First-principles data

crystal & system & method & remark & result \\
\hline
am-InGaZnO$_{4}$ with a surface OH concentration of 6.9 per nm² & surface Ga atom (bonded to 4 O, and to F of the adsorbate; 1.5 Å below the adsorbate-free surface's top heavy atom) beside reacted F2 (split into F (on Ga and Zn) and F (on Ga)), coverage 0.86 per nm² & r²SCAN ΔSCF on r²SCAN+rVV10 geometries & its lab check passed, but had no case like this; one small patch, and a learned potential made the glass; the surface is metastable, as it has a lower form; other products may be lower & Ga 2p3/2 BE shift from the substrate signal 0.88 eV; Ga 2p3/2 CLS in the initial-state approximation, relative to the substrate peak 0.36 eV; final-state term of ΔE$_{B}$(Ga 2p3/2) relative to the substrate peak 0.52 eV \\
freestanding HfO$_{2}$ membrane with (010) faces and 6 cation layers, derived from the monoclinic P21/c polymorph & at +3% biaxial strain, bare & r²SCAN+rVV10 & not checked against measurements & ECoN in cation layer 1 from the surface (mean of both sides) 5.2; ECoN in cation layer 2 from the surface (mean of both sides) 6.5; ECoN in cation layer 3 from the surface (mean of both sides) 6.5 \\
ZnO (wurtzite), Ti content 2.08% of cation sites, compensating cation vacancies 2.08% of cation sites & stress-free, one quasi-random Zn46TiO48 cell, uniform polarization reversal through the layered hexagonal structure & r²SCAN+rVV10 & not checked against measurements & ferroelectric switching barrier 88.2 meV per formula unit; energy of the switched state relative to the initial state, with the dopant sites unchanged 0.0 meV per formula unit; ½ΔP on switching, c-axis component 84.8 μC/cm² \\
amorphous In-Ga oxide (In:Ga = 1:1) & In atom (bonded to 5 O; 2.92 Å from the defect) at an O vacancy (charge 0; the missing O was bonded to 1 In and 2 Ga; nearest metals Ga at 1.7 Å, Ga at 1.7 Å, In at 2.5 Å, In at 2.9 Å and Ga at 3.2 Å) & HSE06 on r²SCAN geometries & such values missed their lab check, which had only other elements; a learned potential made the glass & ¹¹⁵In NQCC (C_Q) -230 MHz \\